First-principles data

wurtzite gallium nitride, complex of substitutional Sc on the Ga site and substitutional Ca on the Ga site, charge +1, spin 1, about Cs symmetry, nucleus: Ga with 4 N at 1.93 to 1.95 Å, 4.66 Å from the atom with the most spin, mean of 2 alike / DD-PBE0 on HSE06 geometries (remark: the sign means little, as η is near 1) / ⁶⁹Ga quadrupole coupling constant: 5.02 MHz